Calculated properties

Formula  Case  Method  Remark  Harmonic frequency [1/cm]
a-SiO2 (4.1 OH/nm²)  gain peak (mostly the wag of CH2 bonded to two C) in the infrared difference spectrum (after less before, reacting groups only, field normal to the surface, 20 cm-1 line width) of the step O-H* + O-Si(nPr)Cl2* → (O)2Si(nPr)Cl* + HCl (earlier: Si(nPr)Cl3 binds at O-H and loses Cl as HCl), 1.5 nm² supercell  r2SCAN+rVV10  such values missed their lab check in r2SCAN+rVV10; one small patch, and a learned potential made the glass; the product may have lower forms  1368